Simulation summary

crystal, symmetry, case, method, density of states within about 0.4 eV of the Fermi energy [states/eV per atom]
Zr-Ga-Sn compound Zr5GaSn3, P6_3/mcm, "substitutional aluminum on the tin site (Al_Sn), 1 in 12", r2SCAN, 0.620
La6NO5, C2/m, "substitutional strontium on the lanthanum site (Sr_La) (site 1 of 2), 1 in 18", r2SCAN+SOC, 0.399
Co-In-Sn compound CoInSn, P4/mbm, -, vdW-DF-cx, 0.698
ScNbB3 (scandium niobium boride), Cmcm, -, PBEsol, 0.290